Crystal  Space group  Case  Theory  Remark  Result
monoclinic Ge<sub>7</sub>Mo<sub>3</sub>SiTi  No. 6  neutral antisite Ti on the Mo sublattice (site 3 of 3), 24-atom simulation cell  MS-B86bl  -  density of states within about 0.4 eV of the Fermi energy 0.457 states/eV per atom
trigonal ordered Hf<sub>0.5</sub>Ti<sub>1.5</sub>C  No. 164  -  DFT (PBEsol)  -  density of states within about 0.4 eV of the Fermi energy 0.829 states/eV per atom
tetragonal CuF<sub>6</sub>PdTl<sub>2</sub>  No. 139  neutral F self-interstitial, 30-atom simulation cell  DFT (PBEsol)  doubtful: the average over energy may be far from the value at the Fermi level itself, and can even change the other way  density of states within about 0.4 eV of the Fermi energy 0.332 states/eV per atom
tetragonal AuInMg<sub>2</sub>  No. 123  -  HSE06 hybrid DFT  -  density of states within about 0.4 eV of the Fermi energy 0.306 states/eV per atom
trigonal Hf<sub>4</sub>Se<sub>10</sub>Ta  No. 164  neutral Se vacancy (site 2 of 5), 45-atom simulation cell  HSE06+D3(BJ)  -  density of states within about 0.4 eV of the Fermi energy 0.282 states/eV per atom
orthorhombic Au<sub>5</sub>Cu<sub>6</sub>Ni  No. 65  neutral Au vacancy (site 1 of 3), 36-atom simulation cell  r²SCAN+rVV10+SOC  -  density of states within about 0.4 eV of the Fermi energy 0.351 states/eV per atom
trigonal Al<sub>3</sub>CoSc<sub>3</sub>Sn<sub>2</sub>  No. 157  -  DFT (PBEsol)  -  density of states within about 0.4 eV of the Fermi energy 0.451 states/eV per atom
orthorhombic MoPd<sub>6</sub>Ti  No. 25  neutral Pd vacancy (site 4 of 4), 32-atom simulation cell  DFT (PBEsol)  -  density of states within about 0.4 eV of the Fermi energy 0.700 states/eV per atom
purple plague (AuAl2)  Fm-3m  Nb substituting for Au, 1 in 8  DFT-LDA  -  density of states within about 0.4 eV of the Fermi energy 0.309 states/eV per atom
La2Co2GeSi  P4mm  -  DFT (PBEsol)  -  density of states within about 0.4 eV of the Fermi energy 0.729 states/eV per atom; spin polarisation of the electronic states near the Fermi level 12.57 %; G<sub>VRH</sub> 32.75 GPa; aggregate Young's modulus Y (VRH) 83.65 GPa; elastic modulus C<sub>11</sub> 140.7 GPa; elastic modulus C<sub>12</sub> 36.42 GPa
tetragonal AgGe<sub>2</sub>Y<sub>2</sub>  No. 127  Si incorporated on the Ge sublattice, 1-in-12 replacement  SG4  -  density of states within about 0.4 eV of the Fermi energy 0.462 states/eV per atom
tetragonal AlPt<sub>3</sub>  No. 127  Y incorporated on the Pt sublattice (site 2 of 3), 1-in-24 replacement  DFT (PBEsol)  -  density of states within about 0.4 eV of the Fermi energy 0.444 states/eV per atom
tetragonal NbSi<sub>2</sub>Ti<sub>2</sub>  No. 127  -  HSE03  -  density of states within about 0.4 eV of the Fermi energy 0.409 states/eV per atom
orthorhombic Mo<sub>2</sub>S<sub>8</sub>TiW  No. 25  neutral Mo vacancy (site 1 of 2), 24-atom simulation cell  r²SCAN+D3(BJ)-ATM+SOC  -  density of states within about 0.4 eV of the Fermi energy 0.553 states/eV per atom
Mg2Pt6B  Fm-3m  Cd substituting for Mg, 1 in 8  HSE06 hybrid DFT  -  density of states within about 0.4 eV of the Fermi energy 0.376 states/eV per atom
trigonal ordered Sn<sub>0.25</sub>Si<sub>0.75</sub>  No. 156  -  DFT (PBEsol)  -  density of states within about 0.4 eV of the Fermi energy 0.111 states/eV per atom
cubic AgBaPdSr  No. 216  Cd incorporated on the Ag sublattice, 1-in-8 replacement  HSE06 hybrid DFT  -  density of states within about 0.4 eV of the Fermi energy 0.499 states/eV per atom
monoclinic BaPd<sub>2</sub>Pt  No. 12  neutral Pd vacancy, 36-atom simulation cell  r²SCAN+rVV10  -  density of states within about 0.4 eV of the Fermi energy 0.615 states/eV per atom
HfWRuC  P-6m2  Mo substituting for W, 1 in 8  DFT (PBEsol)  -  density of states within about 0.4 eV of the Fermi energy 0.541 states/eV per atom
orthorhombic CrHfSi  No. 62  -  rev-vdW-DF2  -  density of states within about 0.4 eV of the Fermi energy 0.708 states/eV per atom
tetragonal SiTaTe  No. 129  Se incorporated on the Te sublattice, 1-in-8 replacement  N12  -  density of states within about 0.4 eV of the Fermi energy 0.442 states/eV per atom
hcp indium  -  -  HSE06 hybrid DFT  -  density of states within about 0.4 eV of the Fermi energy 0.411 states/eV per atom
tetragonal BiHf<sub>2</sub>Pt<sub>9</sub>  No. 123  neutral Pt vacancy (site 1 of 4), 24-atom simulation cell  DFT (PBEsol)  -  density of states within about 0.4 eV of the Fermi energy 0.436 states/eV per atom
shandite-type Co<sub>3</sub>Se<sub>2</sub>Sn<sub>2</sub>  -  neutral Se vacancy, 28-atom simulation cell  r2SCAN meta-GGA  -  density of states within about 0.4 eV of the Fermi energy 0.391 states/eV per atom; spin polarisation of the electronic states near the Fermi level -27.21 %; total magnetic moment per cell 16.08 Bohr magnetons; maximum site-projected spin moment 1.762 Bohr magnetons
hexagonal AuGaSc  No. 189  Zn incorporated on the Ga sublattice, dopant: Zn, 16.7%  vdW-DF-C09  doubtful  density of states within about 0.4 eV of the Fermi energy 0.383 states/eV per atom
CaLaPd5As2  P4/mmm  neutral As-on-Pd antisite (12-fold site), 36-atom cell  MGGAC  -  density of states within about 0.4 eV of the Fermi energy 0.358 states/eV per atom
MnAl  P4/mmm  Ga substituting for Al, 25% Ga  DFT-LDA  -  density of states within about 0.4 eV of the Fermi energy 0.646 states/eV per atom; spin polarisation of the electronic states near the Fermi level -32.78 %; total magnetic moment per cell 8.507 Bohr magnetons; maximum site-projected spin moment 2.059 Bohr magnetons
Fe6Co2PdNi3  P2/m  neutral Ni-on-Fe antisite (next to 2 Co, 4 Fe, 5 Ni and 1 Pd), 24-atom cell  TM  -  density of states within about 0.4 eV of the Fermi energy 0.837 states/eV per atom; spin polarisation of the electronic states near the Fermi level -51.97 %; total magnetic moment per cell 40.85 Bohr magnetons; maximum site-projected spin moment 2.745 Bohr magnetons
monoclinic Se<sub>2</sub>SnTe<sub>2</sub>Ti  No. 10  neutral Se vacancy, 24-atom simulation cell  HSE06+D3(BJ)  -  density of states within about 0.4 eV of the Fermi energy 0.241 states/eV per atom
tetragonal CaRhSi  No. 129  As incorporated on the Si sublattice, 1-in-8 replacement  DFT-LDA  -  density of states within about 0.4 eV of the Fermi energy 0.531 states/eV per atom
tetragonal In<sub>2</sub>SbSe  No. 123  Pb incorporated on the In sublattice (next to 2 Sb and 4 Se), 1-in-16 replacement  DFT (PBEsol)  -  density of states within about 0.4 eV of the Fermi energy 0.331 states/eV per atom
monoclinic In<sub>2</sub>Ti<sub>5</sub>  No. 12  -  r2SCAN meta-GGA  -  density of states within about 0.4 eV of the Fermi energy 1.026 states/eV per atom